First-principles data

| Compound | Space group | System | Method | Remark | Result |
|---|---|---|---|---|---|
| Sc$_{3}$In$_{2}$N$_{5}$ | Immm | - | LDA | - | direction-averaged hole mass m$_{h}$ (harmonic mean) 0.437 m0 |
| HfZr$_{3}$O$_{8}$ | I$\bar{4}$2m | - | PBEsol | doubtful | direction-averaged hole mass m$_{h}$ (harmonic mean) 1.613 m0 |
| NaAg$_{3}$Ta$_{2}$Sb$_{2}$O$_{12}$ | R3 | - | PBE | - | direction-averaged hole mass m$_{h}$ (harmonic mean) 2.560 m0; mixing energy relative to Ag$_{2}$TaSbO$_{6}$ and Na$_{2}$TaSbO$_{6}$ in the R$\bar{3}$ structure -0.560 meV/atom |
| Ag$_{2}$GeS$_{3}$ | Cmc2$_{1}$ | - | r2SCAN | - | direction-averaged hole mass m$_{h}$ (harmonic mean) 0.972 m0 |
| WMoO$_{4}$ | Cm | - | r2SCAN+rVV10 | - | direction-averaged hole mass m$_{h}$ (harmonic mean) 0.478 m0 |
| Rb$_{4}$F$_{2}$BrCl | P4/m | - | PBEsol | doubtful | direction-averaged hole mass m$_{h}$ (harmonic mean) 1.282 m0 |
| 2H-CdI$_{2}$ | - | atomically thin sheet, 1 ML | LAK | - | direction-averaged hole mass m$_{h}$ (harmonic mean) 0.765 m0 |
| La$_{2}$AlGaO$_{6}$ | R$\bar{3}$ | - | PBEsol | doubtful | direction-averaged hole mass m$_{h}$ (harmonic mean) 1.605 m0 |
| ZnSiCS | R3m | - | PBE+D3(BJ) | - | direction-averaged hole mass m$_{h}$ (harmonic mean) 0.494 m0 |
| Cd$_{6}$Te$_{3}$SSe$_{2}$ | Cm | - | PBE | - | direction-averaged hole mass m$_{h}$ (harmonic mean) 0.157 m0; polycrystalline shear modulus in the Voigt-Reuss-Hill approximation 13.96 GPa; polycrystalline Young's modulus (Hill) 37.50 GPa; highest Γ-point phonon frequency of the simulation cell 240.3 cm^-1; mixing energy relative to Cd$_{3}$S$_{2}$Se and Cd$_{3}$Te$_{2}$Se in the Cm structure 7.100 meV/atom; Hill-averaged Poisson ratio 0.344 |
| YSc$_{3}$InN$_{5}$ | Imm2 | - | PBEsol | - | direction-averaged hole mass m$_{h}$ (harmonic mean) 0.450 m0; polycrystalline shear modulus in the Voigt-Reuss-Hill approximation 130.0 GPa; polycrystalline Young's modulus (Hill) 318.7 GPa; Hill-averaged Poisson ratio 0.226; polycrystalline longitudinal elastic wave velocity v$_{l}$ 8.092 km s⁻¹ |
| ZrSn3Si4S2O14 | Pm | - | SCAN | - | direction-averaged hole mass m$_{h}$ (harmonic mean) 1.259 m0 |
| Au6SbAsS6 | R3 | - | PBEsol | - | direction-averaged hole mass m$_{h}$ (harmonic mean) 0.594 m0; mixing energy relative to Au$_{3}$AsS$_{3}$ and Au$_{3}$SbS$_{3}$ in the R3c structure 2.686 meV/atom |
| CsKB6H6 | F-43m | - | PBE | doubtful | direction-averaged hole mass m$_{h}$ (harmonic mean) 3.652 m0 |
| InGaAlP$_{3}$ | Imm2 | - | PBE | - | direction-averaged hole mass m$_{h}$ (harmonic mean) 0.229 m0; polycrystalline shear modulus in the Voigt-Reuss-Hill approximation 41.73 GPa; polycrystalline Young's modulus (Hill) 105.0 GPa; Hill-averaged Poisson ratio 0.258; calculated Vickers hardness (empirical relation) 6.301 GPa |
| YScIn$_{2}$N$_{4}$ | C2/m | - | PBE | doubtful | direction-averaged hole mass m$_{h}$ (harmonic mean) 0.643 m0 |
| Na$_{6}$AgAuO$_{2}$ | Fm$\bar{3}$m | - | r2SCAN | - | direction-averaged hole mass m$_{h}$ (harmonic mean) 0.571 m0; mixing energy relative to Na$_{3}$AuO and Na$_{3}$AgO in the Pm$\bar{3}$m structure 0.122 meV/atom |
| α-As2Te3 | C2/m | sheet, 2 layers | r2SCAN+D3(BJ) | - | direction-averaged hole mass m$_{h}$ (harmonic mean) 0.236 m0 |
| Cd4HgS5 | I-4m2 | - | PBE | - | direction-averaged hole mass m$_{h}$ (harmonic mean) 0.230 m0; polycrystalline shear modulus in the Voigt-Reuss-Hill approximation 17.03 GPa; polycrystalline Young's modulus (Hill) 46.18 GPa; elastic constant C$_{11}$ 81.88 GPa; elastic constant C$_{12}$ 31.28 GPa |
| xenotime YPO$_{4}$ | - | - | TPSS | - | direction-averaged hole mass m$_{h}$ (harmonic mean) 2.843 m0 |
| Cs$_{3}$CuO | P6$_{3}$/mmc | - | PBE+D3(BJ) | - | direction-averaged hole mass m$_{h}$ (harmonic mean) 6.332 m0 |
| In$_{2}$TeSe | Pmn2$_{1}$ | atomically thin sheet, 1 ML | r2SCAN+D3(BJ) | doubtful | direction-averaged hole mass m$_{h}$ (harmonic mean) 4.114 m0 |
| Al$_{4}$As$_{3}$P | P$\bar{4}$3m | - | PBE | - | direction-averaged hole mass m$_{h}$ (harmonic mean) 0.264 m0 |
| In2SeS | P3m1 | sheet, 2 layers | vdW-DF-C09 | - | direction-averaged hole mass m$_{h}$ (harmonic mean) 3.073 m0 |